Formula & Case & Method & Remark & Result \\
\hline
cubic SrTiO$_3$ (Pm-3m) containing 1.0×10²¹ cm⁻³ substitutional Mo on Ti sites (6.25% site fraction) & periodic array of neutral dopants, at the undoped r2SCAN lattice, site symmetry m-3m, no spin-orbit coupling & TASK on r2SCAN geometries & not checked against measurements; another form is close in energy, and other methods may prefer it; its carriers are neither clearly free nor bound & total moment μ$_{tot}$ per dopant 2 μB; spin magnetic moment at the Mo site 1.30 μB; magnetization on the sites adjacent to Mo -0.09 μB \\
InGaZnO$_4$:Pb (R3m) at a doping concentration of 7.7×10²⁰ cm⁻³ (6.25% of Ga replaced) & ordered uncharged dopants in a crystal with separate gallium and zinc layers, r2SCAN-optimized lattice of the undoped material, spin-orbit effects ignored & DFT-r2SCAN & not checked against measurements; its carriers are neither clearly free nor bound & total moment μ$_{tot}$ per dopant 0.93 μB; spin magnetic moment at the Pb site 0.24 μB; magnetization on the sites adjacent to Pb 0.49 μB \\
4H-SiC:V (P63mc, [V] = 1.3×10²¹ cm⁻³, 2.78% of C sites) & ordered neutral dopants, h site next to 4 Si, undoped-host r2SCAN lattice, site symmetry Cs, no SOC & TASK on r2SCAN geometries & not checked against measurements; another form is close in energy, and other methods may prefer it & total moment μ$_{tot}$ per dopant 1 μB; spin magnetic moment at the V site 0.93 μB; magnetization on the sites adjacent to V -0.05 μB \\
GaAs (F-43m) with Hf on 1.56% of the Ga sites (3.4×10²⁰ cm⁻³) & periodic array of neutral dopants, at the undoped r2SCAN lattice, no spin-orbit coupling & DFT-r2SCAN & not checked against measurements; dopant states pin the Fermi level, so the carrier count is an estimate & total moment μ$_{tot}$ per dopant 0.87 μB; spin magnetic moment at the Hf site 0.38 μB; magnetization on the sites adjacent to Hf -0.03 μB \\